V3Re4N5 [#187] was studied in r2SCAN, where its E_f equals -0.71 eV atom⁻¹.
MgZn2O3 [P63mc] was studied in r2SCAN, where its E_f equals -2.05 eV atom⁻¹.
Within r2SCAN+rVV10, ZrTiFeNiSb2 [#160] is found to have a calculated band gap of 1.07 eV.
Within r2SCAN, against HSE06's band edges, P-site Si (SiP) in ZnAlPSe [#160] is found to have an ionisation energy of the Si acceptor (E_A − E_VBM) of 0.94 eV and a depth of the defect's deepest level from the nearer band edge of 0.94 eV.
Within r2SCAN+U, Sr2ZnNiO5 [#189] is found to have an E_f of -2.01 eV atom⁻¹.
Within r2SCAN+rVV10, C2F4 [P21/c] is found to have a net magnetization of 0.00 μ_B/atom.
Within HSE06, MgTeO3 (magnesium tellurite) [#182] is found to have a calculated minimum direct band gap of 4.81 eV.
Within r2SCAN+rVV10, Ba3BiO5 [P21] is found to have an E_f of -2.39 eV atom⁻¹.
Sc3Nb6C8 [P-31m] was studied in r2SCAN, where its net magnetization equals 0.00 μ_B/atom.
Within r2SCAN, Ag37Bi2 [P-3] is found to have a modulus of rigidity of 22 GPa and an elastic modulus of 61 GPa.
Within r2SCAN, Ni5Ge2Si3 [P21/c] is found to have a volume per atom of 12.4 Å^3/atom.
The (001) face of Y7Ge6Se20 [#10] was studied in r2SCAN+rVV10, where its surface energy equals 0.13 J/m².
Be3N4Te [I-42m] was studied in r2SCAN, where its ρ_calc equals 4.80 g/cm^3 and its E_coh equals 4.59 eV atom⁻¹.
GeSeS [#14] was studied in r2SCAN+rVV10, where its ρ_calc equals 3.61 g/cm^3, its decomposition energy ΔE_d (compound minus competing phases) equals 15 meV per atom and its E_coh equals 3.62 eV atom⁻¹. When GeSeS (α) is measured, the density is 4 g/cm³.
Within HSE06, Al3AsP2 [#9] is found to have a calculated minimum direct band gap of 2.37 eV and a calculated band gap with SOC of 2.11 eV.
Within r2SCAN, the (132) surface of ScHf2ZrN5 [Cmcm] is found to have a surface energy of 1.79 J/m².